DFT results

Compound & Space group & System & Method & Result \\
\hline
HgZn2Se3 & Cc & Se vacancy, site 4a at 0.14 0.09 0.4, in the growth that favours it most & r²SCAN+rVV10 with HSE06 band edges & defect formation energy at mid-gap 1.58 eV \\
tetragonal YOF & - & (001) surface, outermost layer half a layer of F, subsurface Y, from the bulk band edges & HSE06 & conduction band minimum below the vacuum level 1.30 eV \\